Task: estimate the rSCAN result for MgZn7SSe7 [Cm].
Answer: calculated widest gap near the Fermi level 2.053 eV and calculated gap between filled and empty levels 2.053 eV

Q: What does HSE06 give for Cd3Zn2SeTe4 [I-4m2]?
A: The formation energy is -0.62 eV/atom.